Simulation summary

[r²SCAN] InGaIrO6 (P-31c), at 300 K: lattice thermal conductivity = 10 W m⁻¹ K⁻¹, lattice thermal conductivity κl in the absence of isotopic disorder = 10 W m⁻¹ K⁻¹, κ_lat (grain size 100 nm) = 5.8 W m⁻¹ K⁻¹, lattice thermal diffusivity (D_lat) = 3.7 mm²/s, ρc_v = 2.74 MJ/(m³ K), anharmonic linewidth/frequency (heat-capacity-weighted, %) = 1.3
[r²SCAN] Sr2MgSnO5 (Cmc21) (remark: signs depend on the cell's orientation): piezoelectric coefficient d15 = 4.1 pC/N, piezoelectric coefficient d24 = 1.8 pC/N, piezoelectric coefficient d31 = -0.5 pC/N, piezoelectric coefficient d32 = -5.1 pC/N, piezoelectric coefficient d33 = 22.8 pC/N
[r²SCAN] Bi2TiO5 (C2/c): dimensionless Fröhlich coupling strength for electrons = 3.09, stabilisation energy of the electron polaron = 154 meV, electron-polaron mass m_pol = 1.9 m₀, hole Fröhlich coupling constant = 7.17, ⟨ħω_LO⟩ = 48 meV
[r²SCAN+rVV10] orthorhombic Ba2MnZrSe5 (Cmc21, No. 36), calculated at 600 K: median heat-carrier speed in the least thermally conductive direction = 1.4 km/s, median lifetime of the phonons responsible for heat conduction along the hardest heat-flow direction = 9.2 ps
[r²SCAN+rVV10] monoclinic BiIn2SbTe4 (P2/m, No. 10): average self-force constant of Bi = 58 N/m, average self-force constant of In = 34 N/m, average self-force constant of Sb = 47 N/m, average self-force constant of Te = 56 N/m
[r²SCAN + SOC] KNbS2 (P63/mmc), electrons (remark: The undoped crystal's own electrons and holes change the coefficient by 10 μV/K or more up to 10¹⁸ per cm³ at 900 K, and the second set's often at heavier doping and lower temperature too. Those values hang on the gap, and on giving electrons and holes the same relaxation time. r2SCAN usually makes a gap too narrow. HSE06 gives these bands a gap of 1.29 eV): Seebeck coefficient (1e+18 cm⁻³ doping, 900 K) = -502 uV/K, Seebeck coefficient (1e+19 cm⁻³ doping, 900 K) = -578 uV/K, Seebeck coefficient (1e+20 cm⁻³ doping, 900 K) = -384 uV/K, Seebeck coefficient (1e+21 cm⁻³ doping, 900 K) = -186 uV/K
[HSE] PrBi (Fm-3m), electrons: Seebeck coefficient (1e+18 cm⁻³ doping, 600 K) = -7 uV/K, Seebeck coefficient (1e+19 cm⁻³ doping, 600 K) = -7 uV/K, Seebeck coefficient (1e+20 cm⁻³ doping, 600 K) = -9 uV/K, Seebeck coefficient (1e+21 cm⁻³ doping, 600 K) = -18 uV/K
[r²SCAN+U] triclinic Na2CoSi4O10 (P-1, No. 2) (remark: without LO-TO splitting): highest Γ-point phonon frequency = 1129 cm⁻¹
[r²SCAN+rVV10] CsTbCdSe3 (Cmcm), at 300 K: frequency ω at which the normalized cumulative κL reaches 50% = 37 cm⁻¹, frequency ω at which the normalized cumulative κL reaches 90% = 118 cm⁻¹
[r²SCAN+rVV10] PaCl5 (C2/c): average self-force constant of Pa = 321 N/m, average self-force constant of Cl = 82 N/m
[r²SCAN + SOC] monoclinic BaAs3 (C2/m, No. 12) (remark: The undoped crystal's own electrons and holes change the coefficient by 10 μV/K or more up to 10²⁰ per cm³ at 300 K, up to 10²⁰ at 600 K and up to 10²⁰ at 900 K, and the second set's often at heavier doping and lower temperature too. Those values, of which some even have their sign reversed, hang on the overlap, and on giving electrons and holes the same relaxation time. r2SCAN can close a real gap): largest principal value of the undoped σ/τ tensor at 300 K = 27 ×10¹⁸ per Ω m s, largest principal value of the undoped σ/τ tensor at 600 K = 33 ×10¹⁸ per Ω m s, largest principal value of the undoped σ/τ tensor at 900 K = 42 ×10¹⁸ per Ω m s, undoped electrical conductivity over relaxation time along the second principal axis at 300 K = 10 ×10¹⁸ per Ω m s, undoped electrical conductivity over relaxation time along the second principal axis at 600 K = 13 ×10¹⁸ per Ω m s, undoped electrical conductivity over relaxation time along the second principal axis at 900 K = 16 ×10¹⁸ per Ω m s
[r²SCAN] phenacite-type Ge3N4, Ge 3d level, reference: germanium, in space group 227: VBM-referenced binding energy (BE) = 29.41 eV, chemical shift of the core level = 0.05 eV, initial-state contribution to the binding energy shift = -0.73 eV, BE shift due to core-hole screening = 0.78 eV
[r²SCAN+U] monoclinic Ba2Fe2Ti4O13 (C2/m, No. 12), calculated at 300 K: lattice contribution to the thermal conductivity parallel to a = 3.0 W m⁻¹ K⁻¹, lattice contribution to the b-axis thermal conductivity = 5.0 W m⁻¹ K⁻¹, LTC along the c-axis = 3.5 W m⁻¹ K⁻¹
[r²SCAN] tetragonal La5AgS8 (I-4, No. 82) (remark: signs depend on the cell's orientation): d14 coefficient for second-harmonic generation = 6.53 pm/V, d31 coefficient for second-harmonic generation = 0.17 pm/V
[r²SCAN + SOC] takedaite (Ca3(BO3)2), n-type carriers: Seebeck coefficient (1e+18 cm⁻³ doping, 600 K) = -507 uV/K, Seebeck coefficient (1e+19 cm⁻³ doping, 600 K) = -311 uV/K, Seebeck coefficient (1e+20 cm⁻³ doping, 600 K) = -134 uV/K
[r²SCAN + SOC] tetragonal MgIn2GeN4 (I-42m, No. 121), hole carriers (remark: The undoped crystal's own electrons and holes change the coefficient by 10 μV/K or more up to 10¹⁸ per cm³ at 900 K, and the second set's often at heavier doping and lower temperature too. Those values hang on the gap, and on giving electrons and holes the same relaxation time. r2SCAN usually makes a gap too narrow. HSE06 gives these bands a gap of 1.94 eV): Seebeck coefficient (1e+18 cm⁻³ doping, 600 K) = 732 uV/K, Seebeck coefficient (1e+19 cm⁻³ doping, 600 K) = 535 uV/K, Seebeck coefficient (1e+20 cm⁻³ doping, 600 K) = 342 uV/K, Seebeck coefficient (1e+21 cm⁻³ doping, 600 K) = 180 uV/K